C (space group Fd-3m), Zn on C's site, net spin 2 μB at charge 0 and 1 μB at charge -1 by HSE06 (remark: the spin is unsure) → (0/-) defect level above the top of the valence band 1.94 eV, (0/-) defect level below the bottom of the conduction band 3.36 eV
interstitial O near the interface of SiO2 on Si0.5Ge0.5(001) strained to Si, 0.8 Å into the Si0.5Ge0.5 from interface 2, bonded to 2 Si at charge 0, bonded to 2 Si at charge -2 by HISS (remark: one site in one model; one charge is only metastable; its rebonding leaves an atom further out short of a bond; its depth differs with its charge; the same calculation in HSE06 missed its lab check) → Et − Ev (-1/-2), Si0.5Ge0.5 1.07 eV
pristine iridium (111) substrate, Sn atom (bonded to Ir of the surface) of intact adsorbed SnCl4, surface concentration Γ = 0.98 nm⁻² by r²SCAN on r²SCAN+rVV10 geometries (remark: partly dissociated, with a bond stretched by over 18%; at best metastable, as a reacted form is lower) → ground-state partial charge on Sn from Bader analysis 1.11 e, Bader charge on core-ionised Sn, counting the hole's positive charge 1.14 e, adsorbate's uptake of Bader electrons in response to core ionisation (overstates the charge transfer) 0.91
tetragonal MoSi2 (space group I4/mmm), (001) cleavage through a layer of substitutional Al on Si sites, C11b, Al areal density 2.44 atoms/nm², i.e. 1 per 4 primitive cells of the cleavage plane, no net charge, cleavage between layers separated by 1.33 Å, symmetric Si termination by r2SCAN → tensile stress across the cleavage plane when rigidly opened by 0.25 Å 25.4 GPa, tensile stress across the cleavage plane when rigidly opened by 0.45 Å 32.5 GPa, tensile stress across the cleavage plane when rigidly opened by 0.61 Å 33.7 GPa, tensile stress across the cleavage plane when rigidly opened by 0.65 Å 33.7 GPa, tensile stress across the cleavage plane when rigidly opened by 0.9 Å 30.9 GPa, tensile stress across the cleavage plane when rigidly opened by 1.4 Å 19.4 GPa